DFT results

At the r2SCAN level, Sb solute at the Σ5(210)[001] STGB in bcc Mo (most favorable segregation site, 1 solute per 0.89 nm²) shows a nearest Mo neighbor distance of the Sb solute of 2.86 Å, a net Bader charge of the Sb solute of -0.51 e and a Voronoi cell volume of the Sb solute of 19.3 Å³.